Task: estimate the DFT (r2SCAN) result for an O atom (bonded to 2 In and 2 Ga; to 2 In and 1 Ga without the defect; 2.59 Å from the defect) at an O vacancy with one H 3.6 Å away (charge -1; as H on metal; the missing O was bonded to 1 In and 2 Ga; the metals nearest to the vacant site are In at 1.5 Å, Ga at 1.7 Å, In at 2.5 Å, Ga at 3.0 Å and Ga at 3.3 Å) in amorphous indium gallium oxide with an atomic In:Ga ratio of 1:2 (remark: such values missed their lab check; a learned potential made the glass; metals trap two of the electrons, and in HSE06 such forms are almost never as stable as charge +1; the sign means little, as η is near 1).
Answer: ¹⁷O quadrupole coupling C_Q (eQV_zz/h) -1.44 MHz and asymmetry ηQ of the quadrupole coupling tensor 0.93

Q: What does LAK on r²SCAN geometries give for an O atom (bonded to 4 Zn; 3.16 Å from the defect) at an O vacancy holding two H (charge +2; as one H on metal and a hydroxyl; the missing O was bonded to 4 Zn; nearest metals Zn at 1.9 Å, Zn at 2.0 Å, Zn at 2.4 Å, Zn at 2.7 Å and Zn at 3.5 Å) in amorphous Ga-Zn oxide (Ga:Zn = 1:5) (remark: such values missed their lab check; a learned potential made the glass)?
A: The ¹⁷O quadrupole coupling C_Q (eQV_zz/h) is 1.97 MHz.

Q: What does LAK on r²SCAN geometries give for an O atom (of a hydroxyl; neighbours In at 2.10 Å (which has 6 O), Zn at 2.11 Å (4 O), Zn at 2.43 Å (5 O); H at 0.968 Å; 0.97 Å from the defect) at interstitial H (charge +1; as a hydroxyl; nearest metals Zn at 2.5 Å, In at 2.6 Å, Zn at 2.6 Å, Zn at 2.6 Å and In at 3.0 Å) in amorphous indium zinc oxide with an atomic In:Zn ratio of 1:2 (remark: such values missed their lab check; a learned potential made the glass; includes a lasting rearrangement of the glass)?
A: The ¹⁷O quadrupole coupling C_Q (eQV_zz/h) is -6.90 MHz and the asymmetry ηQ of the quadrupole coupling tensor is 0.37.

Task: estimate the LAK on r²SCAN geometries result for an O atom (bonded to 3 Ga at 1.84 to 1.97 Å) in Ga2O3 in the amorphous state (defect-free, quenched sample 6) (remark: such values missed their lab check; a learned potential made the glass).
Answer: ¹⁷O quadrupole coupling C_Q (eQV_zz/h) 6.75 MHz